Calculated properties

a W vacancy near the interface of a-HfO2 on single-layer WSe2 (depth 3.2 Å in the WSe2 monolayer from interface 2, 6 Se neighbours) was studied in HISS (remark: one site in one model; the carrier is trapped on other atoms nearby; a broken-symmetry spin state; the same calculation in HSE06 missed its lab check), where its transition level above valence band of monolayer WSe2 (-1/-2) equals 0.73 eV. Within HISS, an O vacancy near the interface of amorphous Al2O3 on monolayer WSe2 (d = 2.1 Å from interface 2 into a-Al2O3, local coordination 3 × Al) (remark: one site in one model; not converged with the cell's size; a lower structure may be missing; the same calculation in HSE06 missed its lab check) is found to have a transition level above valence band of monolayer WSe2 (+2/0) of 0.29 eV.